DFT results

## the sublimation 1/2 Al2Br6(s) → AlBr3(g), molecular crystal, space group P21/c, 2 formula units per primitive cell
r²SCAN-D4//rev-vdW-DF2 results
remark: the same calculation in rev-vdW-DF2 missed its lab check on differences between like compounds
electronic energy change on sublimation (no vibrational terms): 100.1 kJ/mol
enthalpy change on sublimation at 298 K: 95.3 kJ/mol

## solid Sn(S2CNEt2)2(Me)2, molecular crystal, space group C2/c, 6 formula units per primitive cell
r²SCAN-D4//rev-vdW-DF2 results
remark: the same calculation in rev-vdW-DF2 missed its lab check on differences between like compounds
electronic energy change on sublimation (no vibrational terms): 131.1 kJ/mol
enthalpy change on sublimation at 298 K: 127.5 kJ/mol
D4 term of the sublimation energy excluding zero-point and thermal effects: 87.5 kJ/mol

## solid Pt(C9H5F5NO)2 (C9H5F5NO has SMILES [O-]C(=Cc1ccccn1)C(F)(F)C(F)(F)F), molecular crystal, space group P21/c, 2 formula units per primitive cell, hypothetical packing copied from the Pd analogue
rev-vdW-DF2 results
remark: this method missed its lab check on differences between like compounds; this functional's sublimation energies depend on the pseudopotentials
electronic energy change on sublimation (no vibrational terms): 156.6 kJ/mol
heat of sublimation at 298 K (approximated as static energy − 2RT): 151.6 kJ/mol
energy required to separate the crystal into isolated molecules frozen at their crystal geometry: 160.9 kJ/mol
single-molecule energy change on optimisation in vacuo from the solid-state geometry: -4.4 kJ/mol

## solid Fe(C8H14NO)2 (C8H14NO has SMILES CC([O-])=CC(C)=NC(C)C), molecular crystal, space group Iba2, 4 formula units per primitive cell
rev-vdW-DF2 results
remark: this method missed its lab check on differences between like compounds; this functional's sublimation energies depend on the pseudopotentials
electronic energy change on sublimation (no vibrational terms): 138.5 kJ/mol
heat of sublimation at 298 K (approximated as static energy − 2RT): 133.5 kJ/mol
energy required to separate the crystal into isolated molecules frozen at their crystal geometry: 141.8 kJ/mol
single-molecule energy change on optimisation in vacuo from the solid-state geometry: -3.3 kJ/mol

## solid Ru(C12H21O)(C5Me5) (C12H21O has SMILES C=C(C=C([O-])C(C)(C)C)C(C)(C)C), molecular crystal, space group P212121, 4 formula units per primitive cell
rev-vdW-DF2 results
remark: this method missed its lab check on differences between like compounds; this functional's sublimation energies depend on the pseudopotentials
electronic energy change on sublimation (no vibrational terms): 124.3 kJ/mol
heat of sublimation at 298 K (approximated as static energy − 2RT): 119.4 kJ/mol
energy required to separate the crystal into isolated molecules frozen at their crystal geometry: 130.3 kJ/mol
single-molecule energy change on optimisation in vacuo from the solid-state geometry: -5.9 kJ/mol

## sublimation reaction 2 WOCl4(s) → W2Cl8O2(g), chain structure, space group I4, 1 formula unit per primitive cell
PBE0-D4//rev-vdW-DF2 results
remark: the same calculation in rev-vdW-DF2 missed its lab check on differences between like compounds
electronic energy change on sublimation (no vibrational terms): 170.1 kJ/mol
enthalpy change on sublimation at 298 K: 165.1 kJ/mol

## solid Ga(PMe3)ClH2, molecular crystal, space group P21, 2 formula units per primitive cell
r²SCAN-D4//rev-vdW-DF2 results
remark: the same calculation in rev-vdW-DF2 missed its lab check on differences between like compounds
electronic energy change on sublimation (no vibrational terms): 90.8 kJ/mol
enthalpy change on sublimation at 298 K: 85.8 kJ/mol
D4 term of the sublimation energy excluding zero-point and thermal effects: 38.1 kJ/mol

## sublimation 1/2 Ga2(C4H7O2)2(Et)4(s) → GaC8H17O2(g) (C4H7O2 has SMILES CC(=O)C(C)[O-]), molecular crystal, space group P-1, 2 formula units per primitive cell, hypothetical packing copied from the Al analogue, an ordered model of a disordered crystal
r²SCAN+rVV10//rev-vdW-DF2 results
remark: the same calculation in rev-vdW-DF2 missed its lab check on differences between like compounds
electronic energy change on sublimation (no vibrational terms): 126.5 kJ/mol
heat of sublimation at 298 K (approximated as static energy − 2RT): 121.6 kJ/mol

## WF6 as a crystalline solid, molecular crystal, space group Pnma, 4 formula units per primitive cell
rev-vdW-DF2 results
remark: this method missed its lab check on differences between like compounds; the volume may be wrong, to judge by measurements; this functional's sublimation energies depend on the pseudopotentials
electronic energy change on sublimation (no vibrational terms): 38.0 kJ/mol
enthalpy change on sublimation at 298 K: 32.9 kJ/mol
energy required to separate the crystal into isolated molecules frozen at their crystal geometry: 38.0 kJ/mol
single-molecule energy change on optimisation in vacuo from the solid-state geometry: 0.0 kJ/mol

## solid Cu4(C9H18N3)2(hmds)2 (C9H18N3 has SMILES CCN(CC)C(=[N-])N1CCCC1), molecular crystal, space group P-1, 1 formula unit per primitive cell
r²SCAN-D4//rev-vdW-DF2 results
remark: the same calculation in rev-vdW-DF2 missed its lab check on differences between like compounds
electronic energy change on sublimation (no vibrational terms): 200.7 kJ/mol
heat of sublimation at 298 K (approximated as static energy − 2RT): 195.8 kJ/mol
D4 term of the sublimation energy excluding zero-point and thermal effects: 143.5 kJ/mol

## solid Al(C7H19Si2)2(C5H11Si) (C7H19Si2 has SMILES C[Si](C)(C)[CH-][Si](C)(C)C, C5H11Si has SMILES [CH-]=C[Si](C)(C)C), molecular crystal, space group P-1, 2 formula units per primitive cell
PBE0-D4//rev-vdW-DF2 results
remark: the same calculation in rev-vdW-DF2 missed its lab check on differences between like compounds
electronic energy change on sublimation (no vibrational terms): 116.6 kJ/mol
heat of sublimation at 298 K (approximated as static energy − 2RT): 111.7 kJ/mol
D4 term of the sublimation energy excluding zero-point and thermal effects: 144.9 kJ/mol

## solid Mg(C8H20N2)(hfac)2 (C8H20N2 has SMILES CCN(CC)CCN(C)C), molecular crystal, space group P21/c, 4 formula units per primitive cell, an ordered model of a disordered crystal
r²SCAN-D4//rev-vdW-DF2 results
remark: the same calculation in rev-vdW-DF2 missed its lab check on differences between like compounds
electronic energy change on sublimation (no vibrational terms): 112.5 kJ/mol
heat of sublimation at 298 K (approximated as static energy − 2RT): 107.6 kJ/mol
D4 term of the sublimation energy excluding zero-point and thermal effects: 71.5 kJ/mol